Calculated properties

Compound; Symmetry; Functional; Result
orthorhombic RbCl₃; Pnma; G0W0 with spin-orbit coupling; calculated band gap 5.5 eV
tetragonal TiWS; P4/nmm; r²SCAN; "density 8.89 g/cm3; energy of cohesion 6.14 eV atom⁻¹; density of states at the Fermi level 0.508 per eV per atom"
tetragonal K₂CdI₂F₂; I4/mmm; DFT-LDA; volume 24 Å3/atom
Ba2Bi; I4/mmm; GGA-PBEsol; volume 43 Å3/atom